Calculations on Pd₃AgBi in Cm, #8 with r2SCAN+rVV10 yield a shear modulus of 28 GPa and a Young's modulus of 78 GPa.